Calculated properties

Ta in place of Nb at the 180° domain wall on (11-20) in R3c LiNbO3, the Y wall, charge 0, defect at (0.5, 0.5, 0.5) of the non-polar parent's rhombohedral cell, one defect per 82 Å² of wall by r²SCAN+rVV10 => min. Ta bond length (most stable DW site) 1.90 Å, QTAIM (Bader) net charge of Ta at its lowest-energy position at the domain wall 3.04 e, min. Ta bond length (preferred domain) 1.89 Å, Bader charge on Ta in the energetically favored domain 3.02 e
tantalum substituting for gallium at the 180-degree domain wall on (101̄0) in wurtzite GaN, IDB* (zigzag) domain wall, total defect charge q = +2, one per 99 Å² of wall area by r²SCAN+rVV10 => min. Ta bond length (most stable DW site) 1.93 Å, QTAIM (Bader) net charge of Ta at its lowest-energy position at the domain wall 2.53 e, min. Ta bond length (preferred domain) 1.94 Å, Bader charge on Ta in the energetically favored domain 2.53 e